[rev-vdW-DF2] ordered MoS0.5SeTe0.5 (space group P3m1, #156), bismuth dopant on a tellurium site, 1 out of 4 (remark: doubtful: the moment doesn't fit the electron count, so bands are partly filled on this k-mesh): computed occupied-unoccupied gap = 0.000 eV
[DFT (r2SCAN)] GaTa2C MAX phase, lutetium dopant on a tantalum site, 1 out of 16: ΔE_sub = -0.26 eV